DFT results

Calculations on the reaction Si2H6(g) → Si2H5* + H* (dissociative adsorption) at the two atoms of one dimer (bare Ge and bare Ge) on Si(001)-(2×1) with all other surface sites capped by H (2.36 nm² surface cell) with r²SCAN+rVV10 yield a new Si-Ge bond length in the product of 2.38 Å and a new H-Ge bond length in the product of 1.54 Å.